{"compound": "LiBa2TiO6", "space_group": "Fm-3m", "system": "on the lattice of LiBa2RuO6", "method": "HSE06", "theoretical E_gap [eV]": 0.00}